Calculated properties

At the DFT (r2SCAN) level, the (01-11) face of Li-Ir-Cu-Zn compound LiIrCuZn3 [P3m1, No. 156] shows a surface energy per unit area of 1.32 J/m².

According to DFT (r2SCAN), VSn2La12KO24 [R3, No. 146] has a bulk elastic modulus of 98 GPa.

At the DFT (PBEsol) level, Ca2BiScO6 (calcium bismuth scandium oxide) [P2_1/c, No. 14] shows a bulk elastic modulus of 141 GPa.

According to DFT (r2SCAN), LuMoP3O12 [P2_1/c, No. 14] has a computed bandgap energy of 2.04 eV.